Computed values

PBEsol predicts that MgScPtAu (110) [F-43m] (4.6 Å film) (remark: doubtful) has a DOS within ~0.2 eV of EF of 0.689 states/eV per atom.
r2SCAN+SOC gives SrScPt2Zn [I-4m2] a DOS within ~0.2 eV of EF of 0.492 states/eV per atom.
MS-PBEl gives ordered Sr0.5Ca0.5Ga (110) [Amm2] (9.1 Å film) a DOS within ~0.2 eV of EF of 0.624 states/eV per atom.
LDA gives UHg2 (10-10) [P6/mmm] (13.2 Å film) a DOS within ~0.2 eV of EF of 2.118 states/eV per atom, a DOS spin polarization near EF of 54.51 % and a maximum site-projected spin moment of 2.520 μB.